Calculated properties

Task: estimate the RPBE result for fluorite CoSi₂ Σ11 (113)[11̄0] STGB containing Zn substituted for Co (solute coverage 1.07 atoms/nm²) (remark: not checked against measurements).
Answer: ΔE_seg, most stable site, referenced to the like site in bulk CoSi₂ (negative for binding) -0.46 eV